DFT results

Task: estimate the r²SCAN+D3 result for tetragonal bismuthyl iodide.
Answer: lattice constant a 3.990 Å and lattice constant c 9.282 Å
When BiOI (P4/nmm) is measured, a = 4.018, c = 9.168 Å (tetragonal).